PbWO$_4$ (I4$_1$/a), at the lattice parameters of CaWO$_4$ by PBEsol (remark: without LO-TO splitting) => highest-frequency Γ mode without LO–TO splitting 919 cm-1; vs expt.: unstrained PbWO4 (scheelite, I41/a): highest zone-centre phonon = 905 cm⁻¹ (single crystal, Raman, Ag mode)
Sc$_3$ZnS (Pm$\bar{3}$m) by PBEsol (remark: without LO-TO splitting) => highest-frequency Γ mode without LO–TO splitting 538 cm-1
LaScAu$_2$O$_6$ (P2/m) by SevenNet-0 (machine-learned potential) (remark: without LO-TO splitting) => highest-frequency Γ mode without LO–TO splitting 680 cm-1
Pb$_3$CdS$_4$ (C2/m) by LDA (remark: without LO-TO splitting) => highest-frequency Γ mode without LO–TO splitting 247 cm-1
MgWO$_4$ (I4$_1$/a) by PET-OMat-S (machine-learned potential) (remark: without LO-TO splitting) => highest-frequency Γ mode without LO–TO splitting 840 cm-1; vs expt.: MgWO4 (wolframite, P2/c): highest zone-centre phonon = 916.8 cm⁻¹ (highest Raman-active mode (Ag); infrared modes not listed, Raman spectroscopy)
ZnSc$_4$As$_4$S (R3m) by PBEsol (remark: without LO-TO splitting) => highest-frequency Γ mode without LO–TO splitting 373 cm-1
Zn$_2$OSe (I$\bar{4}$2d) by PET-OMat-S (machine-learned potential) (remark: without LO-TO splitting) => highest-frequency Γ mode without LO–TO splitting 428 cm-1
GeSi$_6$C (R3m), at a pressure of 5 GPa by PBEsol (remark: without LO-TO splitting) => highest-frequency Γ mode without LO–TO splitting 760 cm-1
CuIn2PSe2 (I-4m2), at 2 GPa by PET-OMAD-S (machine-learned potential) (remark: without LO-TO splitting) => highest-frequency Γ mode without LO–TO splitting 321 cm-1
Ag2VPO6 (C2/m), +2% biaxial strain in the (010) plane by r2SCAN (remark: without LO-TO splitting) => highest-frequency Γ mode without LO–TO splitting 1053 cm-1
SeOF$_2$ (P1), at a pressure of 3 GPa by r²SCAN+D3(BJ) (remark: without LO-TO splitting) => highest-frequency Γ mode without LO–TO splitting 1004 cm-1
HgZn$_3$Te$_4$ (R3m) by r2SCAN (remark: without LO-TO splitting) => highest-frequency Γ mode without LO–TO splitting 191 cm-1
Bi$_4$Te$_3$O$_4$ (Amm2) by PBEsol (remark: without LO-TO splitting) => highest-frequency Γ mode without LO–TO splitting 368 cm-1
ZnCd$_4$S$_4$Te (I$\bar{4}$) by r2SCAN (remark: without LO-TO splitting) => highest-frequency Γ mode without LO–TO splitting 293 cm-1
Al2PAs (P21/m) by r2SCAN (remark: without LO-TO splitting) => highest-frequency Γ mode without LO–TO splitting 429 cm-1
RbScO$_2$ (P6$_3$/mmc), -2% axial strain in the [1$\bar{1}$00] direction by PET-OMAD-S (machine-learned potential) (remark: without LO-TO splitting) => highest-frequency Γ mode without LO–TO splitting 603 cm-1